Formula & System & Method & Displacement of the primary knock-on atom from its lattice site at 69.84 fs [Å] & Displacement of the primary knock-on atom from its lattice site at 102.45 fs [Å] & Displacement of the primary knock-on atom from its lattice site at 152.5 fs [Å] & Displacement of the primary knock-on atom from its lattice site at 226.63 fs [Å] & Displacement of the primary knock-on atom from its lattice site at 340.13 fs [Å] & Displacement of the primary knock-on atom from its lattice site at 510.38 fs [Å] \\
\hline
MoS2 & recoiling Mo atom, 2H polytype, bonded to 6 S, 150-atom cell at 0 K, at r2SCAN+rVV10's lattice, kicked along [-1 0.52 0.48 0.11], 36° from pointing at a bonded neighbour, on a line that passes 0.9 Å from the Mo atom 3.0 Å ahead, one trajectory after a recoil of 32.6 eV & r2SCAN molecular dynamics & 2.42 & 2.62 & 3.21 & 3.73 & 3.15 & 3.65 \\